First-principles data

Se5 V2 (Pmmn) was studied in r2SCAN+D3(BJ), where its formation energy from the elements equals -0.40 eV atom⁻¹.

Within DD-r2SCANH, beryllium dihydride (I-42d) is found to have a calculated largest gap near E_F of 7.404 eV and a calculated HOMO-LUMO gap of 7.404 eV.

N4 Nb1 Ta1 Ti2 (I4/mmm) was studied in HSE06, where its density of states within about 0.4 eV of the Fermi energy equals 0.351 states/eV per atom.

Within PBEsol, the (110) surface of Cu2SiS3 (Cmc21) (10.9 Å film) is found to have an ionization energy of 5.38 eV.

Hf4 Ru5 Y1 (P4/mmm) was studied in PET-OMAD-S (machine-learned potential), where its volume per atom equals 16.9 Å³/atom.

Within v2-sregTM, an Al1 Au2(001) slab (I41/amd) (17.1 Å film) is found to have a density of states within about 0.2 eV of the Fermi energy of 0.283 states/eV per atom.

Within SevenNet-0 (machine-learned potential), Ba1 Ca3 O12 Ru4 (Pm) is found to have a bulk modulus B_0 of 155 GPa.

Within RPA@r2SCAN, B4 Co1 Ni3 (Cm) is found to have a formation energy from the elements of -0.18 eV atom⁻¹.